Mg6VO8 (I4/mmm); r²SCAN+U; maximum local moment m_max 0.78 μB; spontaneous magnetization 0.00 T; energy change from FM to the most stable non-FM ordering -1 meV per magnetic atom